When tetragonal AlZnMn₂ [P4/mmm] is calculated with PBEsol, the net magnetization is 1.26 μ_B/atom.
We ran HSE06 on Pb2TiRuO6 [I4/m] (+1.6% uniaxial strain along [001]) and found that its net magnetization is 0.20 μ_B/atom.
We ran r²SCAN on hcp cobalt metal (pressurized to 15 GPa) and found that its net magnetization is 1.69 μ_B/atom. Experiment gives Co (P63/mmc) at ambient pressure a saturation moment per atom of 1.72 μB (bulk).
When Sr2HfRuO6 [I4/m] (-1% biaxial strain in the (100) plane) is calculated with RPBE, the net magnetization is 0.20 μ_B/atom.
We ran PBEsol+U on ZnNi3O4 [R-3m] (-1% biaxial strain in the (0001) plane) and found that its net magnetization is 0.00 μ_B/atom.
When trigonal Ni₂PtMn₃Sb₃ [P3m1] is calculated with r²SCAN, the net magnetization is 1.36 μ_B/atom.
We ran r²SCAN on rhombohedral ordered NiHf₀.₅Ti₀.₅O₃ [R3] and found that its net magnetization is 0.40 μ_B/atom.
We ran WC on L12 FeNi₃ [Pm3̄m] (pressurized to 7.5 GPa) and found that its net magnetization is 1.18 μ_B/atom. When FeNi3 (Cu3Au type, Pm-3m) at ambient pressure is measured, the saturation moment per atom is 1.2 μB (0 K, ordered state).
We ran PBEsol on antiperovskite ZnMn₃C (spins antiparallel between neighbouring (111) planes) and found that its net magnetization is 0.00 μ_B/atom. In the lab, ZnMn3C (perovskite, Pm-3m) shows a saturation moment per atom of 0.948 μB (ferromagnetic, per Mn atom).
We ran LDA on Ni3Ru [R-3m] and found that its net magnetization is 0.21 μ_B/atom.
When rhombohedral manganic chloride [R3] is calculated with LDA, the net magnetization is 0.25 μ_B/atom.
We ran PBE on tetragonal MnCo₄C₂P [I4/mcm] and found that its net magnetization is 0.68 μ_B/atom.
When tetragonal NiPtFe₆ [P4/mmm] (-1.5% [110] uniaxial strain) is calculated with SCAN, the net magnetization is 2.26 μ_B/atom.
We ran PBEsol on PtCo3GeS2 [R-3m] (on the lattice of PtCo3SnS2) and found that its net magnetization is 0.44 μ_B/atom.
When tetragonal Ru₂PbSrO₆ [I4̄2m] is calculated with PBE, the net magnetization is 0.35 μ_B/atom.
When trigonal Mn₃In₂ScO₉ [P3̄c1] is calculated with PBE+U, the net magnetization is 0.00 μ_B/atom.